Simulation summary

tetragonal W$_2$Mo intermetallic in #139, (001) surface plane, slab thickness = 9.4 Å by HSE03 (remark: doubtful: it includes the strain energy of another functional's geometry) => surface formation energy 4.52 J/m^2
tetragonal magnesium mercury selenide (Mg$_3$Hg$_2$Se$_5$) in #119, (100) surface plane, slab thickness = 6.4 Å by PBEsol => surface formation energy 0.40 J/m^2
NiCuAl in I4mm, (110) surface, 10.3 Å film by LDA (remark: doubtful: it includes the strain energy of another functional's geometry) => surface formation energy 2.02 J/m^2
(11$\bar{2}$0)-oriented trigonal Cd$_2$Mg$_2$S$_3$Te surface in #156, slab thickness = 10.5 Å by vdW-DF2 (remark: doubtful: it includes the strain energy of another functional's geometry) => surface formation energy 0.33 J/m^2